Simulation summary

gaseous RhBr4, name: rhodium tetrabromide; G0W0@ωB97X-D3(BJ)//ωB97X-D3(BJ) (remark: not checked against measurements); binding energy of occupied level 7 (counted from the highest, with levels of like energy grouped): 11.3 eV; binding energy of occupied level 8 (counted from the highest, with levels of like energy grouped): 11.6 eV; binding energy of occupied level 9 (counted from the highest, with levels of like energy grouped): 11.9 eV; binding energy of occupied level 10 (counted from the highest, with levels of like energy grouped): 12.2 eV; binding energy of occupied level 11 (counted from the highest, with levels of like energy grouped): 12.8 eV; binding energy of occupied level 12 (counted from the highest, with levels of like energy grouped): 13.2 eV
AlF3, Al recoil, α-AlF3 structure, bonded to 6 F, 176-atom cell at 0 K, kicked about 3° off [10-10], 40° from pointing at a bonded neighbour, on a line that passes 1.1 Å from the F atom 1.4 Å ahead; r²SCAN molecular dynamics (remark: not checked against measurements; a lower window of damage may have been missed); threshold displacement energy (for any lasting damage): 77.5 eV